Computed values

When a cubic Ir2P (110) contact on cubic ZnS (110) is calculated with r2SCAN+rVV10 with HSE06 band edges (remark: this method failed a lab check: a barrier's change between two metals on one substrate), the n-type barrier height is 1.72 eV and the p-type barrier height is 1.68 eV. When the junction between Si0.375Ge0.59375Sn0.03125 and Ge on Ge(001) is calculated with HSE06+SOC, the ΔEc (Ge relative to Si0.375Ge0.59375Sn0.03125) is 0.166 eV, the ΔEv (Si0.375Ge0.59375Sn0.03125 relative to Ge) is -0.209 eV, the computed energy gap of Si0.375Ge0.59375Sn0.03125 is 0.758 eV and the computed energy gap of Ge is 0.716 eV. We ran r2SCAN+rVV10 on F-43m Li2AgSb(110) on C2/c SrAl4O7(001) and found that its interface separation energy is 1.40 J/m^2, its shortest nearest-neighbor distance across the interface is 1.77 Å and its interfacial dipole shift is -0.24 eV. When an Ag (110) contact to 1L-SnS is calculated with r2SCAN+rVV10 with HSE06 band edges (remark: this method failed a lab check: a barrier's change between two contacts, against spectra), the n-type barrier height is 0.723 eV and the p-type barrier height is 1.415 eV. When the orthorhombic ZrSi (010)/cubic NiO (100) interface is calculated with r2SCAN+rVV10, the shortest nearest-neighbor distance across the interface is 1.77 Å and the interfacial dipole shift is 0.49 eV. We ran r2SCAN+rVV10 on the hexagonal TaS2 (0001)/rhombohedral LaCuO2 (01-12) interface (remark: this method failed a lab check: work of separation) and found that its interface separation energy is 0.61 J/m^2. We ran DFT-r2SCAN on Ga2AsSb (001) covered by Ti5Si3 and found that its γ_int is 0.48 J/m^2. We ran r2SCAN+rVV10 on the hexagonal Li3N (10-10)/orthorhombic ZnAs (100) interface and found that its interface separation energy is 0.57 J/m^2, its shortest nearest-neighbor distance across the interface is 2.61 Å and its interfacial dipole shift is -1.66 eV.